DFT results

An O atom (bonded to 1 In, 1 Ga and 2 Zn at 1.85 to 2.41 Å) in amorphous InGaZnO₄ cooled from the melt at 270 K/ps (pristine, quenched model 8) was studied in LAK on r2SCAN geometries (remark: such values missed their lab check; a learned potential made the glass), where its quadrupole coupling C_Q of ¹⁷O equals -2.32 MHz.
An O atom (bonded to 2 In and 1 Zn; 3.57 Å from the defect) at interstitial H (charge +1; as a hydroxyl; nearest metals Zn at 2.4 Å, Zn at 2.5 Å, In at 2.8 Å, Ga at 3.0 Å and In at 3.1 Å) in amorphous In-Ga-Zn-O (In:Ga:Zn = 2:1:2) was studied in LAK on r2SCAN geometries (remark: such values missed their lab check; a learned potential made the glass), where its quadrupole coupling C_Q of ¹⁷O equals -5.53 MHz.
An O atom (bonded to 2 In and 1 Ga; 3.41 Å from the defect) at interstitial H (charge +1; as a hydroxyl; nearest metals Zn at 2.3 Å, In at 2.6 Å, In at 2.7 Å, In at 2.9 Å and In at 2.9 Å) in amorphous In-Ga-Zn oxide (In:Ga:Zn = 2:1:1) was studied in r²SCAN (remark: such values missed their lab check; a learned potential made the glass), where its quadrupole coupling C_Q of ¹⁷O equals 5.10 MHz and its field-gradient asymmetry η equals 0.75.
An O atom (neighbours In at 2.10 Å (which has 5 O), In at 2.11 Å (6 O), In at 2.13 Å (5 O); 2.68 Å from the defect) at interstitial H (charge -1; as H on metal; nearest metals In at 1.8 Å, In at 2.0 Å, In at 2.5 Å, In at 3.3 Å and In at 3.7 Å) in amorphous In2O3 was studied in LAK on r2SCAN geometries (remark: such values missed their lab check; a learned potential made the glass; usually not the lowest form at this charge), where its quadrupole coupling C_Q of ¹⁷O equals 4.23 MHz and its field-gradient asymmetry η equals 0.40.
Within r²SCAN, an O atom (bonded to 2 In and 2 Ga; 2.88 Å from the defect) at an O vacancy holding one H (charge -1; as H on metal; the missing O was bonded to 4 In; nearest metals In at 2.1 Å, In at 2.3 Å, In at 2.3 Å, In at 2.6 Å and Ga at 3.1 Å) in amorphous In-Ga oxide (In:Ga = 1:1) (remark: such values missed their lab check; a learned potential made the glass; it may ionize in a larger cell; metals trap two of the electrons, and in HSE06 such forms are almost never as stable as charge +1) is found to have a quadrupole coupling C_Q of ¹⁷O of -1.65 MHz and a field-gradient asymmetry η of 0.81.
An O atom (bonded to 1 In and 2 Ga at 1.82 to 2.25 Å) in amorphous In-Ga-Zn-O (In:Ga:Zn = 2:2:1) (pristine, quenched model 4) was studied in r2SCAN with semicore states (remark: such values missed their lab check; a learned potential made the glass), where its quadrupole coupling C_Q of ¹⁷O equals 6.11 MHz.